r²SCAN+D4 run on monoclinic Ge₄Te₅Ti (Cm) finished: formation energy per atom = -0.13 eV per atom
r²SCAN+D4 run on Ra2P (I4/mmm) finished: density ρ = 6.73 g/cm³, E_compound − E_competing phases = 133 meV/atom, density of states at the Fermi energy = 0.53 per eV per atom
TDDFT on the F centre (PBE0, in an embedded cluster) run on orthorhombic Mg₂SSe (Pnma) finished: mean F-band absorption energy E_abs from time-dependent DFT = 2.85 eV, lowest F-center absorption energy (TDDFT) = 2.60 eV, splitting of the F-center band components at the TD-DFT level = 0.40 eV
r²SCAN+U run on Rb3Mo2O8 (C2/m) finished: volume per atom = 19.1 Å3/atom